DFT results

| compound | case | theory | remark | result |
|---|---|---|---|---|
| the gas-phase reaction Al(CH3)3 → Al(CH3)2 + CH3 | - | a collision-limit estimate on r²SCAN-D4//PBE0-D3(BJ) with Lindemann falloff | not checked against measurements | log10 of an upper bound on the rate constant in s⁻¹ (300 °C, in 100 Pa of N2) -11.4 |
| Ti + NH₃ dissociation channel of the isolated Ti(NH₃) molecule | - | CCSD(T)//ωB97X-D3(BJ) | not checked against measurements; a ground state's spin is unsure | bond dissociation energy at 0 K 0.63 eV |
| interstitial H near the interface of Si3N4 on Si(001) | 4.3 Å into the amorphous Si3N4 from interface 2, bonded to 1 N at charge +1, bonded to 1 Si at charge -1 | HISS | one site in one model; the same calculation in HSE06 missed its lab check | transition level above valence band of Si (+1/-1) 1.26 eV |
| [GaCl(OH)(H₂O)₄]⁺(aq) → [GaCl(OH)(H₂O)₃]⁺(aq) step (octahedral → TBP, both in the singlet state) | balanced by liquid water | LC-ωPBE-D3(BJ)/SMD//B3LYP-D4 with no outer waters | not checked against measurements | standard Gibbs energy change at 25 °C -6.5 kJ/mol |
| surface reaction SiH₄(ads) + F(ads) → SiH₃(ads) + HF(ads) on Si-terminated PtSi(011) (lattice parameters b < a < c) | - | harmonic transition-state theory on optB88-vdW//rev-vdW-DF2 | the same calculation in rev-vdW-DF2 missed its lab check on barriers | log10 of the forward rate constant in s⁻¹ (200 °C, per site at unit coverages) -8.6; log10 of the forward rate constant in s⁻¹ (300 °C, per site at unit coverages) -5.1; log10 of the forward rate constant in s⁻¹ (400 °C, per site at unit coverages) -2.6; log10 of the backward rate constant in s⁻¹ (300 °C, per site at unit coverages) 3.5 |
| TeH + Br⁻ channel of DEA to gaseous TeHBr | - | CCSD(T)//ωB97X-D3(BJ) | not checked against measurements | thermochemical threshold energy at 0 K -1.28 eV |
| methylated amorphous SiO2 (a model of SiOCH), with 2.8 Si-CH3 and 1.4 OH per nm² | reaction Ru(chd)(CO)3 → Ru(chd)(CO)2* + CO (Ru(chd)(CO)3 = tricarbonyl(1,3-cyclohexadiene)ruthenium) at a full inhibitor layer of bis(dimethylamino)dimethylsilane (bound by SiMe2(NMe2)2 + H* → SiC4H12N* + C2H7N; 0.7 per nm²), 1.45 nm² cell | r²SCAN+rVV10 | not checked against measurements; one patch of a glass that a learned potential made; the slab may have a lower form | reaction energy (from the separated reactants to the separated products) 1.47 eV |
| loss of one H atom from adsorbed CH₂NH to the Co/Si-terminated CoSi(100) surface, leaving CH₂N* and H* | - | RPBE//rev-vdW-DF2 | not checked against measurements | reaction energy (each species adsorbed separately) 0.63 eV |
| an isolated pair of neutral K and Zn atoms | lowest electronic state found, relative to the separate atoms | scalar-relativistic CCSD(T) | not checked against measurements | interaction energy (1.8 Å apart) 6.059 eV; interaction energy (2 Å apart) 3.723 eV; interaction energy (2.2 Å apart) 2.255 eV; interaction energy (2.4 Å apart) 1.335 eV; interaction energy (2.6 Å apart) 0.759 eV; interaction energy (2.8 Å apart) 0.407 eV |
| BOC(CH₃)(CHC(CH₃)(O))(ads) on Mo(321) | - | RPBE//rev-vdW-DF2 | the same calculation in rev-vdW-DF2 missed its lab check; some starts fell apart, so it may be short-lived | formation energy (against BH3(g), H2O(g), CH4(g) and H2(g)) 3.39 eV |
| the gas-phase reaction Ru(C2H5)Cp(CO)2 + C6H5OH → Ru(OC6H5)(C2H5)(CO)2 + CpH | second reactant: a molecular model of a phenolic hydroxyl; surface modeled: an oxidised carbon mask, or a resist | transition-state theory with Eckart tunneling on ωB97M-V//ωB97X-D3(BJ) | not checked against measurements; part of the path wasn't followed, so the barrier may be higher | log10 of the rate constant in cm³ molecule⁻¹ s⁻¹ (100 °C, high-pressure limit) -33.5; log10 of the rate constant in cm³ molecule⁻¹ s⁻¹ (200 °C, high-pressure limit) -29.8; log10 of the rate constant in cm³ molecule⁻¹ s⁻¹ (300 °C, high-pressure limit) -27.4; log10 of the rate constant in cm³ molecule⁻¹ s⁻¹ (400 °C, high-pressure limit) -25.7 |
| free pair of neutral yttrium and xenon atoms | lowest electronic state found, spin-unrestricted | scalar-relativistic r²SCAN | spin-contaminated, so the true ground state's may differ | net number of unpaired spins (3.5 Å apart) 1; net number of unpaired spins (3.75 Å apart) 1 |
| the gas-phase dissociation MgH(vinyl)⁺ → MgH⁺ + C2H3 | - | ωB97M-V//ωB97X-D3(BJ) | not checked against measurements | dissociation energy at 0 K 1.44 eV |
| SiO₂ on Si₀.₇₅Ge₀.₂₅(001) biaxially strained to the Si lattice constant | Si atom (bonded to 3 O at 1.62 to 1.65 Å and 1 Si at 2.59 Å; 1.3 Å from the defect's centre; 1.2 Å into the amorphous SiO2 from the interface) at an O vacancy (charge 0; 0.7 Å into the amorphous SiO2 from the interface) in a stack | HSE06 ΔSCF | atoms' shifts narrowly missed their lab check; one small model of the interface; the alloy is an ordered stand-in; the frozen core made Si's shifts 12% too large in test molecules | core-level Si 2p binding-energy shift (relative to the same atom without the defect) -0.94 eV |
| otherwise H-passivated Si(001)-2×1 surface | reaction NH3(g) → NH2* + H* (dissociative adsorption) at the two atoms of one dimer (bare Ge and bare Ge), 2.36 nm² cell | r²SCAN+rVV10 | - | length of the new N-Ge bond in the product 1.86 Å; length of the new H-Ge bond in the product 1.54 Å |
| the aqueous reaction CH3C(O)OOH + SiF(OH)2(SiH3) → CH3COOH + SiF(OH)2(OSiH3) | undissociated molecules at 1 mol/L in pure water, no explicit solvent | ωB97M-V/SMD//B3LYP-D4 | checked against only a few measurements | Gibbs energy of reaction at 25 °C -547.5 kJ/mol; electronic energy of reaction -555.1 kJ/mol |